{"formula": "zinc-blende CdS", "sg": "F-43m", "case": "Te on S's site", "xc": "HSE06", "remark": "a charge may not be stable; a further charge may be stable", "highest stable charge [e]": 2, "lowest stable charge [e]": 0.00}
{"formula": "argutite (GeO2)", "case": "As_O defect", "xc": "DD-RSH-CAM", "remark": "an unsure finite-size correction; the host's gap may be too wide; this method missed its lab check", "transition level above valence band (+7/+5) [eV]": 0.64, "transition level below conduction band (+7/+5) [eV]": 4.56}
{"formula": "amorphous In-Zn oxide (In:Zn = 1:2)", "case": "O atom (of a hydroxyl; neighbours Zn at 1.92 Å (which has 4 O), Zn at 2.02 Å (4 O), In at 2.34 Å (6 O); H at 1.031 Å; 1.03 Å from the defect) at interstitial H (charge +1; as a hydroxyl; nearest metals Zn at 2.3 Å, Zn at 2.4 Å, Zn at 2.5 Å, In at 2.6 Å and Zn at 2.7 Å), 1 eV broadening, energy scale calibrated to ZnO's measured peak", "xc": "r2SCAN with a full core hole", "remark": "not checked against measurements; a learned potential made the glass; includes a lasting rearrangement of the glass", "peak cross-section of the O K-edge absorption (1st of 2 peaks) [Mb]": 0.98, "peak cross-section of the O K-edge absorption (2nd of 2 peaks) [Mb]": 1.27}
{"formula": "amorphous indium gallium oxide with an atomic In:Ga ratio of 1:2", "case": "O atom (bonded to 3 Ga at 1.82 to 2.15 Å), non-defective cell, melt-quench realization 6", "xc": "HSE06 on r2SCAN geometries", "remark": "such values missed their lab check; a learned potential made the glass", "quadrupole coupling C_Q of ¹⁷O [MHz]": 5.88}
{"formula": "rock-salt MgO", "case": "Sc_Mg–V_Mg complex, lowest-energy structure taken separately for each charge", "xc": "HSE06", "remark": "the supercell may bias an open shell's anisotropy; not checked against measurements", "lowest principal value of the elastic dipole (positive if it expands the crystal) (charge +1, Fermi level at the valence band top) [eV]": 4.8, "middle principal value of the elastic dipole (positive if it expands the crystal) (charge +1, Fermi level at the valence band top) [eV]": 5.8, "highest principal value of the elastic dipole (positive if it expands the crystal) (charge +1, Fermi level at the valence band top) [eV]": 6.5}
{"formula": "monoclinic HfO2", "case": "C_O–Sc_Hf complex, lowest-energy structure taken separately for each charge", "xc": "r2SCAN", "remark": "the spin is unsure; the supercell may bias an open shell's anisotropy; not checked against measurements", "slope of the formation energy with tensile biaxial strain in the (001) plane (charge +1, Fermi level at the valence band top) [meV/%]": 19, "slope of the formation energy with tensile strain under uniaxial stress along [100] (charge +1, Fermi level at the valence band top) [meV/%]": -22}
{"formula": "α-cristobalite SiO2(101) slab bearing 4.9 single silanols (≡Si-OH) per square nanometer of surface", "case": "band of the Si-O stretch of O bonded to Ru and Si (mixed with the bend of OH bonded to Ru and Si; one mode per cell) at the reacting site after the step O-Ru(EtCp)* + N2H4 → O-Ru(NHNH2)* + EtCpH (earlier: Ru(EtCp)(dmpd) binds at O-H and loses dmpd as Hdmpd; dmpd = 2,4-dimethylpentadienyl), cell area 1.6 nm²", "xc": "rev-vdW-DF2", "remark": "not checked against measurements; the product may have lower forms", "infrared intensity (per cell, field normal to the surface) [km/mol]": 210}
{"formula": "wurtzite GaN", "case": "As_N–Cd_Ga complex, lowest-energy structure taken separately for each charge", "xc": "HSE06", "remark": "not checked against measurements", "change in formation energy at a hydrostatic volume change of -1.5% (charge +1, Fermi level at the valence band top) [meV]": 440, "change in formation energy at a hydrostatic volume change of +1.5% (charge +1, Fermi level at the valence band top) [meV]": -429, "change in formation energy at +2% biaxial strain in the (001) plane (charge +1, Fermi level at the valence band top) [meV]": -1151, "change in formation energy at -1% strain under uniaxial stress along [100] in the most favourable orientation (charge +1, Fermi level at the valence band top) [meV]": 263, "change in formation energy at +1% strain under uniaxial stress along [100] in the most favourable orientation (charge +1, Fermi level at the valence band top) [meV]": -191}
{"formula": "Al3Sc", "sg": "#221", "case": "random distribution of Ar on the Sc sublattice, Sc-site fraction 12%, overall site fraction 2.9/100", "xc": "PBEsol", "density of states at the Fermi level [states/(eV atom)]": 0.34}
{"formula": "subsurface O_i below the stepped Rh(211) surface", "case": "1.4 O nm⁻², minimum-energy site for 2.15 Å ≤ depth ≤ 4.3 Å", "xc": "rev-vdW-DF2", "largest displacement of a host atom [Å]": 0.32, "strain energy of the host lattice [eV]": 1.73}
{"formula": "monoclinic ZrO2", "sg": "P21/c", "case": "Si on Zr's site next to Sr on Zr's site, charge -1, spin 1/2, about C1 symmetry, nucleus: Zr with 7 O at 2.07 to 2.28 Å, 2.17 Å from the atom with the most spin", "xc": "HSE06", "remark": "this charge is never the stable one; the sign means little, as η is near 1", "quadrupole coupling eQVzz/h of ⁹¹Zr [MHz]": 12.1, "field-gradient asymmetry η": 0.92}
{"formula": "anatase-type TiO2 doped with 1 Ti-site Sc and 1 O-site Cl per 16 formula units", "case": "most stable configuration found, stress-free, Pm symmetry", "xc": "r2SCAN+rVV10", "remark": "not checked against measurements", "effective coordination number of Sc": 5.9, "largest displacement of Sc from its ideal site [Å]": 0.08, "largest displacement of O from its ideal site [Å]": 0.36, "largest displacement of Cl from its ideal site [Å]": 0.89}
{"formula": "hydrolysis of the Ge–O bond in the SiGe cluster model GeH(SiH3)2-OH by H2O in aqueous solution", "case": "pure water, 3 explicit water molecules added, via the associative pathway", "xc": "LC-ωPBE-D3(BJ)/SMD//B3LYP-D4", "remark": "this method missed its lab check; the change with temperature is unreliable", "log10 of the Eyring rate per bond in s⁻¹ (80 °C, in pure water)": -3.7, "log10 of the Eyring rate per bond in s⁻¹ (160 °C, in pure water)": -2.1}
{"formula": "SiF3CH3(ads) on the mixed Si–Ti termination of C54-TiSi2(131) (unit cell edges a < b < c)", "xc": "rev-vdW-DF2", "shortest bond from adsorbate F to surface Ti [Å]": 2.19, "C-H bond length within the adsorbate [Å]": 1.10, "C-Si bond length within the adsorbate [Å]": 1.82, "longest Si-F bond length within the adsorbate [Å]": 1.64}
{"formula": "LiF(100)", "case": "ligand transfer F* + AlF(CH3)2 → CH3* + AlF2(CH3), which hands CH3 to a top Li atom (originally bonded to 5 F), 1.18 nm² cell", "xc": "RPBE//r2SCAN+rVV10", "remark": "r2SCAN+rVV10 missed its lab check on barriers; no saddle was found", "activation barrier (from the adsorbed state) [eV]": 2.29}
{"formula": "gaseous ReCl", "case": "name: rhenium monochloride", "xc": "binary-encounter-Bethe (BEB) theory on G0W0 levels//ωB97X-D3(BJ)", "remark": "not checked against measurements; a ground state's spin is unsure", "electron-impact ionization rate coefficient (Maxwellian electrons, kT = 2 eV) [m³/s]": 9e-16, "electron-impact ionization rate coefficient (Maxwellian electrons, kT = 3 eV) [m³/s]": 5e-15, "electron-impact ionization rate coefficient (Maxwellian electrons, kT = 5 eV) [m³/s]": 2.4e-14, "electron-impact ionization rate coefficient (Maxwellian electrons, kT = 10 eV) [m³/s]": 9.6e-14}